Computed values

GGA-PBEsol predicts that AgAuSc2O4 [P-6m2] has a formation energy per atom of -2.29 eV atom⁻¹.

PET-OMat-S+D3(BJ) (machine-learned potential) gives In₃Sb₃Se₄Te₅ [No. 8] a formation energy per atom of -0.27 eV atom⁻¹.

GGA-PBE gives SnGe₁₃ [No. 8] a formation energy per atom of 0.02 eV atom⁻¹.

GGA-PBEsol gives YScO₃ (yttrium scandate) [No. 74] a formation energy per atom of -3.60 eV atom⁻¹.

GGA-PBE predicts that ZrTa₂Nb₂N₅ [No. 160] has a formation energy per atom of -1.07 eV atom⁻¹.

Experimentally, ZnTe (F-43m) has a formation enthalpy of -120 kJ/mol (zincblende (B3), 298 K). DFT-LDA gives cubic zinc telluride a formation energy per atom of -0.39 eV atom⁻¹.

GGA-PBE predicts that Zn₅Se₂Te₃ [No. 119] has a formation energy per atom of -0.54 eV atom⁻¹.

GGA-PBE gives MgAl₂S₄ (magnesium thioaluminate) [No. 227] (remark: doubtful: it includes the strain energy of another functional's geometry) a formation energy per atom of -1.19 eV atom⁻¹.